Calculated properties

compound	space group	experiment	theory	static dielectric constant
zinc oxide	F-43m, #216	ZnO (wurtzite, P63mc): static permittivity 8.5 (averaged)	r2SCAN	9.3